{"compound": "an isolated pair of neutral N and Br atoms", "system": "lowest electronic state found, head-on collision, by centre-of-mass energy", "method": "scalar-relativistic LDA", "remark": "not checked against measurements", "distance of closest approach r0 at E = 1 eV [angstrom]": 1.344, "distance of closest approach r0 at E = 3 eV [angstrom]": 1.294, "distance of closest approach r0 at E = 10 eV [angstrom]": 1.183, "distance of closest approach r0 at E = 30 eV [angstrom]": 1.029, "distance of closest approach r0 at E = 100 eV [angstrom]": 0.819, "distance of closest approach r0 at E = 300 eV [angstrom]": 0.601}
{"compound": "neutral Ga atom interacting with a neutral Pd atom in vacuum", "system": "head-on approach along the lowest potential curve found, at the stated c.m. energy", "method": "scalar-relativistic LDA", "remark": "not checked against measurements", "distance of closest approach r0 at E = 1000 eV [angstrom]": 0.620, "distance of closest approach r0 at E = 3000 eV [angstrom]": 0.4492}
{"compound": "neutral Ba atom interacting with a neutral Lu atom in vacuum", "system": "head-on approach along the lowest potential curve found, at the stated c.m. energy", "method": "scalar-relativistic r2SCAN", "remark": "not checked against measurements", "distance of closest approach r0 at E = 1 eV [angstrom]": 2.351, "distance of closest approach r0 at E = 3 eV [angstrom]": 2.163, "distance of closest approach r0 at E = 10 eV [angstrom]": 1.871, "distance of closest approach r0 at E = 30 eV [angstrom]": 1.583, "distance of closest approach r0 at E = 100 eV [angstrom]": 1.267, "distance of closest approach r0 at E = 300 eV [angstrom]": 0.999}
{"compound": "neutral Li atom interacting with a neutral As atom in vacuum", "system": "head-on approach along the lowest potential curve found, at the stated c.m. energy", "method": "scalar-relativistic LDA", "remark": "not checked against measurements", "distance of closest approach r0 at E = 1000 eV [angstrom]": 0.2748, "distance of closest approach r0 at E = 3000 eV [angstrom]": 0.1634}
{"compound": "neutral Be atom interacting with a neutral Mo atom in vacuum", "system": "head-on approach along the lowest potential curve found, at the stated c.m. energy", "method": "scalar-relativistic MP2", "remark": "not checked against measurements", "distance of closest approach r0 at E = 1 eV [angstrom]": 1.841, "distance of closest approach r0 at E = 3 eV [angstrom]": 1.613, "distance of closest approach r0 at E = 10 eV [angstrom]": 1.283, "distance of closest approach r0 at E = 30 eV [angstrom]": 1.014, "distance of closest approach r0 at E = 100 eV [angstrom]": 0.763, "distance of closest approach r0 at E = 300 eV [angstrom]": 0.544}
{"compound": "neutral S atom interacting with a neutral I atom in vacuum", "system": "head-on approach along the lowest potential curve found, at the stated c.m. energy", "method": "scalar-relativistic MP2", "remark": "not checked against measurements", "distance of closest approach r0 at E = 1 eV [angstrom]": 1.852, "distance of closest approach r0 at E = 3 eV [angstrom]": 1.772, "distance of closest approach r0 at E = 10 eV [angstrom]": 1.614, "distance of closest approach r0 at E = 30 eV [angstrom]": 1.403, "distance of closest approach r0 at E = 100 eV [angstrom]": 1.113, "distance of closest approach r0 at E = 300 eV [angstrom]": 0.834}
{"compound": "an isolated pair of neutral Mg and W atoms", "system": "lowest electronic state found, head-on collision, by centre-of-mass energy", "method": "scalar-relativistic ωB97M-V", "remark": "not checked against measurements", "distance of closest approach r0 at E = 300 eV [angstrom]": 0.764, "distance of closest approach r0 at E = 1000 eV [angstrom]": 0.541, "distance of closest approach r0 at E = 3000 eV [angstrom]": 0.3733}
{"compound": "an isolated pair of neutral Sr and Pt atoms", "system": "lowest electronic state found, head-on collision, by centre-of-mass energy", "method": "scalar-relativistic LDA", "remark": "not checked against measurements; lacks spin-orbit coupling, which matters here", "distance of closest approach r0 at E = 1 eV [angstrom]": 1.770, "distance of closest approach r0 at E = 3 eV [angstrom]": 1.716, "distance of closest approach r0 at E = 10 eV [angstrom]": 1.592, "distance of closest approach r0 at E = 30 eV [angstrom]": 1.414, "distance of closest approach r0 at E = 100 eV [angstrom]": 1.175}
{"compound": "neutral C atom interacting with a neutral I atom in vacuum", "system": "head-on approach along the lowest potential curve found, at the stated c.m. energy", "method": "scalar-relativistic LDA", "remark": "not checked against measurements", "distance of closest approach r0 at E = 1 eV [angstrom]": 1.511, "distance of closest approach r0 at E = 3 eV [angstrom]": 1.455, "distance of closest approach r0 at E = 10 eV [angstrom]": 1.330, "distance of closest approach r0 at E = 30 eV [angstrom]": 1.151, "distance of closest approach r0 at E = 100 eV [angstrom]": 0.893, "distance of closest approach r0 at E = 300 eV [angstrom]": 0.653}
{"compound": "neutral F atom interacting with a neutral Xe atom in vacuum", "system": "head-on approach along the lowest potential curve found, at the stated c.m. energy", "method": "scalar-relativistic PBE0", "remark": "not checked against measurements", "distance of closest approach r0 at E = 1 eV [angstrom]": 1.811, "distance of closest approach r0 at E = 3 eV [angstrom]": 1.645, "distance of closest approach r0 at E = 10 eV [angstrom]": 1.416, "distance of closest approach r0 at E = 30 eV [angstrom]": 1.195, "distance of closest approach r0 at E = 100 eV [angstrom]": 0.954, "distance of closest approach r0 at E = 300 eV [angstrom]": 0.724}
{"compound": "an isolated pair of neutral Ru and Tl atoms", "system": "lowest electronic state found, head-on collision, by centre-of-mass energy", "method": "scalar-relativistic r2SCAN", "remark": "not checked against measurements", "distance of closest approach r0 at E = 300 eV [angstrom]": 0.991, "distance of closest approach r0 at E = 1000 eV [angstrom]": 0.747, "distance of closest approach r0 at E = 3000 eV [angstrom]": 0.548}
{"compound": "neutral Cd atom interacting with a neutral Hg atom in vacuum", "system": "head-on approach along the lowest potential curve found, at the stated c.m. energy", "method": "scalar-relativistic MP2", "remark": "not checked against measurements", "distance of closest approach r0 at E = 1 eV [angstrom]": 2.362, "distance of closest approach r0 at E = 3 eV [angstrom]": 2.116, "distance of closest approach r0 at E = 10 eV [angstrom]": 1.834, "distance of closest approach r0 at E = 30 eV [angstrom]": 1.574, "distance of closest approach r0 at E = 100 eV [angstrom]": 1.283, "distance of closest approach r0 at E = 300 eV [angstrom]": 1.019}